Simulation summary

one-shot HSE06 on r2SCAN+rVV10 orbitals and geometries predicts that a Pca2_1 HfO₂ (001) slab in vacuum (6 cation layers) (1 Zr_Hf per 1×2 surface cell (52 Å²) in cation layer 1 from the P− surface, 2 × (OH⁻ on P+, H⁺ on P−) adsorbed per cell, polar axis ∥ [001]) (remark: not checked against measurements) has a solution energy (taking up monoclinic ZrO2 and giving off monoclinic HfO2) of -0.126 eV per Zr.